Computed values

Q: What does r2SCAN give for EuCo₂P₂ (I4/mmm)?
A: The G-modulus is 49 GPa.

Task: estimate the r2SCAN result for WMo2Se6 (Cmcm).
Answer: G-modulus 26 GPa and Young modulus 63 GPa

Q: What does r2SCAN+rVV10 give for LiVO₂(OH)₂ (P1)?
A: The G-modulus is 12 GPa and the Young modulus is 33 GPa.

Q: What does r2SCAN+rVV10 give for AgRhS₂ (R3̄m)?
A: The G-modulus is 24 GPa and the Young modulus is 66 GPa.

Task: estimate the r2SCAN result for Cu2ReO5 (P-1).
Answer: G-modulus 15 GPa and Young modulus 40 GPa

Q: What does r2SCAN give for Hf3Pt3In2Sb (Imm2)?
A: The G-modulus is 49 GPa and the Young modulus is 133 GPa.

Task: estimate the r2SCAN result for CaPt₁₀Cu₁₈Zn₃ (P4/mmm).
Answer: G-modulus 52 GPa and Young modulus 143 GPa

Q: What does r2SCAN+U+rVV10 give for Cu₂(SeO₂)(SeO₄)₂ (P1)?
A: The G-modulus is 18 GPa and the Young modulus is 45 GPa.

Task: estimate the r2SCAN result for Mg3IrO6 (R-3).
Answer: G-modulus 70 GPa and Young modulus 180 GPa

Q: What does r2SCAN give for Hf12O23 (P1)?
A: The G-modulus is 45 GPa and the Young modulus is 125 GPa.

Task: estimate the r2SCAN result for Sc₂Hf₃Ir₃Cu₂Sn₂Sb₃ (Imm2).
Answer: G-modulus 71 GPa and Young modulus 181 GPa

Q: What does r2SCAN+rVV10 give for SnTe₃ (C2/m)?
A: The G-modulus is 15 GPa and the Young modulus is 39 GPa.